Calculated properties

TASK gives an O-vacancy defect near the Hf$_{0.5}$Zr$_{0.5}$O$_2$(100) (orthorhombic)/SiO$_2$ (amorphous) interface (o-Hf$_{0.5}$Zr$_{0.5}$O$_2$, 3.0 Å from interface 1, 2×Hf + 2×Zr coordination) (remark: one site in one model; the same calculation in HSE06 missed its lab check) a defect charge transition energy (+1/0) above the valence band edge of orthorhombic Hf$_{0.5}$Zr$_{0.5}$O$_2$ of 3.70 eV, a defect charge transition energy (0/-1) above the valence band edge of orthorhombic Hf$_{0.5}$Zr$_{0.5}$O$_2$ of 4.64 eV and a defect charge transition energy (-1/-2) above the valence band edge of orthorhombic Hf$_{0.5}$Zr$_{0.5}$O$_2$ of 4.73 eV.